a mean-field microkinetic model on optB88-vdW//rev-vdW-DF2 (worse than guessing on published processes) predicts that Al₃Sc growth by thermal ALD (ScI₃ → Al(CH₃CH(CH₂)CH₃)3) on Al₃Sc(111) with Al/Sc termination (doses: 10 Pa for 2 s then 100 Pa for 10 s, with 5 s purges) (remark: this model missed its lab check; the cycles deposit an excess of the co-reactant's metal, off the film's composition, with solid C favoured; the amount may depend on the film's assumed reach; the co-reactant alone keeps depositing its own metal) has a net areal density of Al atoms added per cycle at 400 °C of 660000 atoms/nm² and a net areal density of Sc atoms added per cycle at 400 °C of 3.4 atoms/nm².